{"formula": "an O dangling bond (backed by two Al) with added H near the interface of amorphous Al2O3 on monolayer MoS2", "case": "2.0 Å into the amorphous Al2O3 from interface 2", "xc": "HSE06+D3(BJ)", "remark": "one site in one model; a lower structure may be missing; a lower state of another sort isn't counted; not checked against measurements", "binding energy (positive if bound) relative to interstitial H 6.5 Å into the amorphous Al2O3 (Fermi level at mid-gap of monolayer MoS2) [eV]": 1.53, "binding energy (positive if bound) relative to interstitial H 6.5 Å into the amorphous Al2O3 (Fermi level at the CBM of monolayer MoS2) [eV]": 1.53}